## Sc3CuAg2 (P4/mmm)
r²SCAN results
Bader volume averaged over Sc sites: 12.0 Å^3
Bader volume averaged over Cu sites: 23.4 Å^3
Bader volume averaged over Ag sites: 27.1 Å^3

## BiGaTe (Cm)
r2SCAN+rVV10 results
Bader volume averaged over Bi sites: 43.0 Å^3
Bader volume averaged over Ga sites: 20.2 Å^3
Bader volume averaged over Te sites: 41.4 Å^3

## PdAuZn (Cm)
r²SCAN results
Bader volume averaged over Pd sites: 16.3 Å^3
Bader volume averaged over Au sites: 18.2 Å^3
Bader volume averaged over Zn sites: 11.4 Å^3

## CuP4I (P21)
r²SCAN results
Bader volume averaged over Cu sites: 15.8 Å^3
Bader volume averaged over P sites: 20.3 Å^3
Bader volume averaged over I sites: 43.7 Å^3

## BaScAu2Sb2 (P-3m1)
r2SCAN+rVV10 results
Bader volume averaged over Ba sites: 28.2 Å^3
Bader volume averaged over Sc sites: 12.1 Å^3
Bader volume averaged over Au sites: 26.9 Å^3
Bader volume averaged over Sb sites: 30.3 Å^3

## K2TlBSe3 (P21/m)
r2SCAN+rVV10 results
Bader volume averaged over K sites: 22.4 Å^3
Bader volume averaged over Tl sites: 34.1 Å^3
Bader volume averaged over B sites: 8.3 Å^3
Bader volume averaged over Se sites: 37.8 Å^3

## TlGaSi3O8 (P-1)
r²SCAN results
Bader volume averaged over Tl sites: 31.5 Å^3
Bader volume averaged over Ga sites: 8.6 Å^3
Bader volume averaged over Si sites: 2.8 Å^3
Bader volume averaged over O sites: 17.7 Å^3

## SrCu10In (Pmmm)
r²SCAN results
Bader volume averaged over Sr sites: 17.1 Å^3
Bader volume averaged over Cu sites: 14.0 Å^3
Bader volume averaged over In sites: 19.2 Å^3